First-principles data

Compound & System & Theory & Net spin on the atom (in its Voronoi cell) [electrons] \\
\hline
elemental silicon & Fe at an interstitial site next to a Ga substitutional (Fe$_\text{i}$–Ga$_\text{Si}$), charge 0, spin 3/2, about C3v symmetry, nucleus: Si with 4 Si at 2.35 to 2.39 Å and 1 Fe at 2.79 Å, 2.79 Å from the atom with the most spin, mean of 3 alike & PBEsol on HSE06 geometries & -0.007 \\